DFT results

[r2SCAN+rVV10] Cs2KHF2 (space group I4/mmm): energy of formation = -2.0 eV per atom